surface-bound C2H4 on the (111) facet of rhodium, 1.01 nm² cell / RPBE//rev-vdW-DF2 (remark: a forced packing, past saturation) / mean adsorption energy per adsorbate at 7.0 per nm² (negative values mean binding): 0.29 eV / mean adsorption energy per adsorbate at 7.9 per nm² (negative values mean binding): 0.89 eV
an adlayer of CH3 on Ru(10-11), 0.93 nm² cell / r²SCAN+rVV10//rev-vdW-DF2 / mean adsorption energy per adsorbate at 1.1 per nm² (negative values mean binding): -2.66 eV / mean adsorption energy per adsorbate at 3.2 per nm² (negative values mean binding): -2.63 eV / mean adsorption energy per adsorbate at 5.4 per nm² (negative values mean binding): -2.43 eV / mean adsorption energy per adsorbate at 7.6 per nm² (negative values mean binding): -2.25 eV / mean adsorption energy per adsorbate at 8.6 per nm² (negative values mean binding): -2.14 eV / mean adsorption energy per adsorbate at 9.7 per nm² (negative values mean binding): -2.07 eV
an adlayer of NO on Si-terminated TiSi(210) (axes b < c < a), 0.97 nm² cell / rev-vdW-DF2 (remark: not checked against measurements) / mean adsorption energy per adsorbate at 1.0 per nm² (negative values mean binding): -3.23 eV / mean adsorption energy per adsorbate at 2.1 per nm² (negative values mean binding): -3.25 eV / mean adsorption energy per adsorbate at 4.1 per nm² (negative values mean binding): -3.20 eV / mean adsorption energy per adsorbate at 7.2 per nm² (negative values mean binding): -2.63 eV
CH3 overlayer on tetragonal MoSi2(112) with Si termination, 1.24 nm² cell / r²SCAN+rVV10//rev-vdW-DF2 (remark: not checked against measurements) / mean adsorption energy per adsorbate at 0.8 per nm² (negative values mean binding): -2.80 eV / mean adsorption energy per adsorbate at 3.2 per nm² (negative values mean binding): -2.67 eV / mean adsorption energy per adsorbate at 4.8 per nm² (negative values mean binding): -2.58 eV